SnGeTe$_2$ (space group Cm), (010) face, t$_{film}$ = 10.7 Å / HSE06 / ionization potential 4.72 eV
InGaSbAlAs$_4$ (space group I$\bar{4}$) / PBEsol / formation energy -0.05 eV per atom
Sn$_3$TiS$_3$Se$_5$ (space group Pm), sheet, N = 2 layers / r2SCAN+D3(BJ) (remark: doubtful) / ionization potential 6.39 eV
PtVTi$_2$ (space group Ama2) / MACE-MPA-0 (machine-learned potential) / transverse speed of sound in a polycrystal 2.811 km/s / elastic Debye temperature 377.0 K
In$_4$PAsSb$_2$ (space group P3m1), (11$\bar{2}$0) face, t$_{film}$ = 8.8 Å / PBEsol / surface energy 0.38 J/m²
VZrHfS$_6$ (space group P312), sheet, N = 2 layers / rVV10 / work function 6.06 eV
Ga$_2$Mg$_4$Sr (space group Cmmm), (100) face, t$_{film}$ = 9.0 Å / HISS / work function 3.30 eV
Zn$_2$RhTi$_3$ (space group P4mm), Li$_\text{Zn}$ (next to 1 Rh, 9 Ti and 4 Zn), 1 in every 8 substituted / PBEsol / substitution energy 1.22 eV
SnAuMg$_4$ (space group R$\bar{3}$m), O$_\text{i}$[0], supercell size: 24 atoms, reference: pure elements / r2SCAN (remark: doubtful) / formation energy -2.87 eV
CuCeOTe (space group P4/nmm), (100) face, t$_{film}$ = 12.1 Å / optPBE-vdW / work function 2.80 eV
AgPd$_2$V (space group P4/mmm), Pt$_\text{Pd}$, 1 in every 16 substituted / HSEsol / density of states within about 0.4 eV of the Fermi level 0.605 states/eV per atom
AgCo (space group R$\bar{3}$m), Mn$_\text{Co}$, 1 in every 16 substituted / r2SCAN (remark: doubtful: it includes the strain energy of another functional's geometry) / substitution energy -0.84 eV
Ni$_2$Pt$_4$CoFe (space group I4/mmm) / PBEsol+DMFT / largest lasting moment of a d shell in the paramagnet 2.706 μB / largest instantaneous moment of a d shell 2.912 μB
NbV2Ru6Zn3 (space group Immm) / PBEsol / formation energy -0.21 eV per atom
ZrSnS4 (space group P21), (100) surface, 18.7 Å film / r2SCAN / surface energy 0.46 J/m²
ZnPdMgBa (space group R3m), In$_\text{Mg}$, 1 in every 8 substituted / HISS / density of states within about 0.4 eV of the Fermi level 0.457 states/eV per atom
InAg$_8$Au$_2$ (space group C2/m), (001) face, t$_{film}$ = 6.2 Å / HISS (remark: doubtful: it includes the strain energy of another functional's geometry) / surface energy 1.06 J/m²
RuV$_2$ (space group P$\bar{3}$m1) / r2SCAN / lattice constant a 4.210 Å / lattice constant c 5.156 Å
InCu$_2$Ba (space group R$\bar{3}$m), Ga$_\text{In}$, 1 in every 8 substituted / PBEsol / substitution energy -0.21 eV
PdCoLaSb$_2$ (space group P4/nmm) / MACE-MPA-0 (machine-learned potential) / volume 21.4 Å³ per atom
Pd3V2S8 (space group P-3m1), sheet, 1 layer / r2SCAN+D3(BJ)-ATM / electron affinity 5.16 eV
CrN2 (space group P-6m2) / r2SCAN / lattice constant a 2.707 Å / lattice constant c 3.678 Å / density 5.693 g/cm³ / mean distance to the nearest neighbour 1.548 Å / shortest distance between two atoms 1.347 Å
ZnCd$_4$S$_4$Te (space group R3m) / HISS+SOC / calculated smallest direct gap 0.544 eV
Al$_8$PdTi$_2$ (space group P4/mmm), Va$_\text{Al}$[0] (site 1 of 3), 44-site supercell / r2SCAN / mean outward shift of the defect site's first shell of neighbours -0.018 Å / largest shift of a host atom 0.072 Å